Computed values

dried non-crystalline SiO2 with strained, surface-exposed Si and free OH at an areal density of 1.4 nm⁻², C atom (bonded to 3 H and Si; one of 3 alike) of intact adsorbed SiMe3(NEt2), adsorbate coverage of 0.69 per nm² by PBEsol ΔSCF on r2SCAN+rVV10 geometries (remark: its lab check passed, but had no case like this; one small patch, and a learned potential made the glass; the surface is metastable, as it has a lower form) => C 1s core-electron binding energy (CEBE) from the adsorbate-free substrate's vacuum level on a scale anchored to one measured line 290.57 eV
diamond cubic elemental silicon (#227), C–C complex (C_i–C_Si), q = 0, S = 1, ~D2d by hybrid DFT (HSE06) => total spin population on the C atoms 1.25 electrons, total spin population on the Si atoms 0.75 electrons
wet chemical oxidation of the Ge-Si bond in SiGe (cluster model GeH(SiH3)(OH)-SiH3) by aqueous H2O2, 3 additional explicit water molecules, 1 M etchant, stepwise oxidation by ωB97M-V/SMD//B3LYP-D4 (remark: this method missed its lab check) => G(product complex) − G(separated reactants) at 25 °C -430.2 kJ/mol
a-InGaZnO4 (cooling rate 270 K/ps), O atom (of a hydroxyl; neighbours In at 2.31 Å (which has 4 O), In at 2.40 Å (6 O), In at 2.46 Å (7 O), In at 2.57 Å (6 O); H at 0.976 Å; 0.98 Å from the defect) at interstitial H (charge -1; as a hydroxyl; nearest metals Zn at 2.3 Å, In at 2.5 Å, In at 2.6 Å, In at 2.7 Å and In at 2.9 Å) by LAK ΔSCF on r2SCAN geometries (remark: a learned potential made the glass; metals trap two of the electrons, and in HSE06 such forms are almost never as stable as charge +1; without the cell's charged background, about 0.2 eV higher per unit of positive charge) => O 1s core-level binding energy shift relative to the O average in the defect-free film 1.12 eV
Cl atom transfer from adsorbed AlCl2F to the Al-terminated Al3Ti(110) surface, leaving AlClF* by harmonic transition-state theory on r2SCAN+rVV10//rev-vdW-DF2 (remark: the same calculation in rev-vdW-DF2 missed its lab check on barriers) => base-10 logarithm of the forward reaction rate constant in s⁻¹ at 200 °C 9.2, base-10 logarithm of the forward reaction rate constant in s⁻¹ at 300 °C 9.8, base-10 logarithm of the forward reaction rate constant in s⁻¹ at 400 °C 10.2, 300 °C reverse rate constant per site at unit coverages, log10(k/s⁻¹) 12.1, log10 of the reactive uptake coefficient per gas-surface collision at T = 300 °C 0.0
the product complex of the gas-phase ligand exchange AlH(CH3)2 + Zn(C2H5)2 → Al(C2H5)(CH3)2 + ZnH(C2H5), singlet by PW6B95-D3(BJ)//ωB97X-D3(BJ) (remark: not checked against measurements) => enthalpy at 298 K with respect to the infinitely separated reactants -91.5 kJ/mol
amorphous Al2O3 layer capped with amorphous HfO2, interface #2 by hybrid DFT (HSE06) (remark: one small model of the interface; this method missed its lab check) => valence band offset, VBM of amorphous HfO2 minus VBM of amorphous Al2O3 -0.24 eV, conduction band offset (CBO) of amorphous Al2O3 relative to amorphous HfO2, positive if the Al2O3 CBM is higher 0.13 eV
nickel monosilicide (#62), freestanding nanowire (growth direction [100], diameter 0.64 nm), 14 atoms/cell, cell formula Ni7Si7 by DFT (r2SCAN) (remark: partly reconstructed from the ideal cut; magnetic here, unlike the bulk, perhaps spuriously; functionals differ widely on its moments; another spin state competes) => Fermi-level DOS per atom 0.554 states/(eV atom)
*CHOH → *HCO + *H on the Co/Si-terminated CoSi2(110) facet by rev-vdW-DF2 (remark: not checked against measurements) => reaction energy relative to isolated adsorbed species, without coadsorbate interactions -0.35 eV
NH3 adsorbed on (110)-oriented molybdenum after prior adsorption of 2.3 C₅H₅ groups per nm², supercell area of 1.75 nm² by rev-vdW-DF2 (remark: this method missed its lab check on clean surfaces; the clean surface's cell may differ in width) => change in adsorbate binding energy from the clean surface (positive = weakened, negative = strengthened) 0.28 eV
a-In2O3, In atom (bonded to 6 O at 2.08 to 2.33 Å), no defects, quench #3 by r2SCAN with semicore states (remark: such values missed their lab check, which had only other elements; a learned potential made the glass; the sign means little, as η is near 1) => ¹¹⁵In nuclear quadrupole coupling constant (C_Q) -253 MHz
one Ta atom on free-standing monolayer 1H-WS2 with a vacancy of one W and all its six S neighbours, at the transition state for passing through by r2SCAN+rVV10 => out-of-plane distance from the center plane of the sheet 0.52 Å, Bader charge on the Ta atom 0.84 e, Ta magnetic moment (Hirshfeld) 0.28 μB, net magnetic moment (spin) 1 μB, shortest tantalum–tungsten distance 2.89 Å, structural deformation energy of the sheet 1.03 eV
isolated system of one neutral cobalt atom and one neutral tellurium atom, minimum-energy electronic state among those found by scalar-relativistic r2SCAN => E_HOMO at R = 2.2 Å -5.53 eV
c-CH2CH2CH2CH2CH2/Rh(211) by rev-vdW-DF2 (remark: this method missed its lab check) => E_ads (negative if bound) -0.70 eV, formation energy relative to CH4(g) and H2(g) 2.76 eV
one K atom on free-standing monolayer 1H-WS2 with two neighbouring S vacancies in the upper face by HSE06+rVV10 on r2SCAN+rVV10 geometries (remark: the same calculation in r2SCAN+rVV10 missed its lab check) => binding energy at the global-minimum site with respect to the free atom, positive if bound 2.93 eV, transition-state energy relative to the isolated atom, for passage through the sheet 6.88 eV, most favourable site energy, adatom on the perfect sheet taken as zero -1.52 eV, transition-state energy for passing through the sheet, relative to an adatom on the pristine sheet 8.28 eV
interstitial Cu in amorphous SiOCN containing 11% H, q = +1, cell-to-cell mean by DD-PBE0 on r2SCAN geometries (remark: not checked against measurements; the glass is a bond-switching model) => diffusion barrier for 10 Å of travel starting at the global-minimum site 1.09 eV
CF2 on the bare (101) surface of anatase TiO2, coverage 0.86 per nm², reacted: split into CF (on O and Ti) and F (on Ti), 1 C-F bond opened by r2SCAN+rVV10 (remark: not checked against measurements; other products may be lower) => reaction energy for chemisorption from the gas, with reaction at the surface (negative = exothermic) -2.41 eV
gaseous GaCl2⁻, singlet, anion of: gallium dichloride by ωB97X-D3(BJ) => zero-point vibrational energy 0.040 eV
clean TiN(100), reaction [C4H10N]* + Ru(tmm)(CO)3 → [C4H10N]Ru(tmm)(CO)2* + CO (Ru(tmm)(CO)3 = tricarbonyl(trimethylenemethane)ruthenium) at a full inhibitor layer of butylamine (bound by BuNH2 → C4H10N* + ½ H2; 5.6 per nm²), surface cell area 1.78 nm² by r2SCAN+rVV10 (remark: not checked against measurements; from a constrained structure, not a true saddle; its electronic state is in doubt) => activation barrier from the adsorbed state 3.66 eV
monoclinic hafnium dioxide, substitutional Te on the O site, minimum-energy configuration at every charge state by DFT (r2SCAN) (remark: not checked against measurements) => ΔV_rel (q = -1, EF = EV) 16.1 Å^3, defect relaxation volume in charge state -1 at EF = E_CBM 15.2 Å^3
F on O's site in amorphous Ga-Zn oxide (Ga:Zn = 1:5), at an O site originally bonded to Ga at 1.82 Å, Ga at 1.84 Å, Zn at 1.98 Å by hybrid DFT (HSE06) (remark: a learned potential made the glass; not checked against measurements; one site in one model) => ΔE for filling V_O with ½F2 (q = 0 → +1, EF = E_CBM, negative if favorable) -4.11 eV, ΔE for filling V_O with ½F2 (q = +2 → +1, EF = E_CBM, negative if favorable) -4.39 eV
gas-phase electron-impact dissociative ionization Sc(SiH3)Cl2 + e⁻ → Cl⁺ + Sc(SiH3)Cl + 2e⁻ by ωB97M-V//ωB97X-D3(BJ) (remark: not checked against measurements) => thermochemical reaction threshold ΔE(0 K) 18.10 eV
the fcc Cu(111) / 4 atomic planes of Mo2N (fcc metal with ordered N in half of its octahedral holes)(001) / fcc Cu(111) junction, listed from the bottom up, matched at 10:3:10 surface cells, strained by up to 2%, each crystal's close-packed rows turned from the last one's by 14° then 14°, the two leads twinned by DFT (r2SCAN) (remark: an idealized interface) => d_int (Mo2N to upper Cu) 2.33 Å, nearest-neighbour N–Cu spacing (minimum) between the Mo2N and the overlying Cu 2.22 Å, nearest-neighbour Mo–Cu spacing (minimum) between the Mo2N and the overlying Cu 2.58 Å
the gas-phase reaction GeMe3(NEtMe) → GeMe2(NEtMe) + Me by CCSD(T)//PBE0-D3(BJ) => BDE_298 324.7 kJ/mol
an isolated pair of neutral Co and Hf atoms, lowest electronic state found, head-on collision, by centre-of-mass energy by scalar-relativistic ωB97M-V (remark: not checked against measurements; lacks spin-orbit coupling, which matters here) => classical turning point at 1 eV 1.661 Å, classical turning point at 3 eV 1.577 Å, classical turning point at 10 eV 1.428 Å, classical turning point at 30 eV 1.255 Å, classical turning point at 100 eV 1.039 Å
the reaction MoCp(NH)* → MoCpN* + H* on Mo/N-terminated β-Mo2N(001) by RPBE//rev-vdW-DF2 => activation energy from the adsorbed reactant 1.26 eV
clean RuAl(110), S atom (bonded to H and C, and to 2 Ru of the surface) of intact adsorbed BuSH, adsorbate coverage of 1.00 per nm² by PBEsol ΔSCF on r2SCAN+rVV10 geometries (remark: not checked against measurements; at best metastable, as a reacted form is lower) => core-level S 2p3/2 binding-energy shift (relative to S bonded to H and C in gaseous BuSH, after adding the adsorbate-free surface's work function) -0.18 eV
Mo(CO)2 adsorbate on the Si termination of hexagonal MoSi2(10-11) by rev-vdW-DF2 (remark: this method missed its lab check; the surface itself rearranges) => reaction energy to form it from solid molybdenum and gaseous CH4, H2O and H2 3.02 eV
polar orthorhombic (Pca21) Hf0.5Zr0.5O2 with Ge on 6.25% of the cation sites, (001) film at -1% biaxial strain, one quasi-random Hf15Zr15Ge2O64 cell, uniform polarization reversal with oxygen crossing the cation planes, through Pbcm by r2SCAN+rVV10 (remark: not checked against measurements) => switching barrier Eb 151.0 meV per formula unit, energy of the switched state relative to the initial state, with the dopant sites unchanged 1.6 meV per formula unit, spontaneous polarisation along c, taken as half the switched charge 75.5 μC cm⁻²
α-In2Se3-type monolayer of In2S3 in its polar form, the polar form is taken with its fourfold metal below and sixfold above, in an applied vertical field D/ε0, positive upward, atoms held fixed, steps are vacuum above minus below, without the applied field's own drop by DFT (LDA) (remark: not checked against measurements) => potential step under an external out-of-plane electric field of -2 V/nm -3088.4 mV, potential step under an external out-of-plane electric field of -1 V/nm -2310.0 mV, potential step under an external out-of-plane electric field of -0.4 V/nm -1842.7 mV, potential step under an external out-of-plane electric field of 0 V/nm -1531.1 mV, potential step under an external out-of-plane electric field of 0.4 V/nm -1219.4 mV, potential step under an external out-of-plane electric field of 1 V/nm -751.7 mV
a-InGaZnO (In:Ga:Zn = 3:2:1) with one O atom replaced by N, O site with d(O–Zn) = 2.01 Å and d(O–In) = 2.04, 2.10 Å in the defect-free cell by hybrid DFT (HSE06) (remark: a learned potential made the glass; not checked against measurements, and a related check on crystals missed; one site in one model) => (+1/−1) level relative to the valence band maximum 1.41 eV
the gas-phase reaction HfI4 + SiH(OSiH3)3 → HfHI3 + SiI(OSiH3)3, second reactant: a molecular model of a hydride; surface modeled: silica by ωB97X-D3(BJ) => entropy of reaction at 298 K and 1 bar 26.1 J/(mol K), ΔZPVE from reactants to products -6.1 kJ/mol